Simulation summary

r²SCAN+rVV10 run on Ag2PbInBr8 (silver lead indium bromide) in #10 finished: total spin magnetic moment with spin-orbit coupling = 0.52 μB per formula unit
r²SCAN+rVV10 run on Ba2RuIrSi2 in P-4m2 finished: total spin magnetic moment with spin-orbit coupling = 0.77 μB per formula unit
DFT (r2SCAN) run on Fe6SnSi in P4/mmm finished: total spin magnetic moment with spin-orbit coupling = 14.90 μB per formula unit
r²SCAN+rVV10 run on Ag3SbBr8 in #166 finished: total spin magnetic moment with spin-orbit coupling = 1.38 μB per formula unit